CuSrTeF (P4/nmm) by HSE06 hybrid DFT => calculated lowest direct bandgap 2.497 eV, hole effective mass m$_h$* harmonically averaged over directions 0.482 m_0
intermetallic Sc$_4$RhCu$_3$ (P4/mmm) by DFT (PBEsol) => compression modulus 109 GPa
tantalum copper carbide Ta$_2$Cu$_2$C (R$\bar{3}$m) by r2SCAN meta-GGA => compression modulus 188 GPa
intermetallic TaMoAuAl$_5$ (Pmm2) by HSE06 hybrid DFT => compression modulus 153 GPa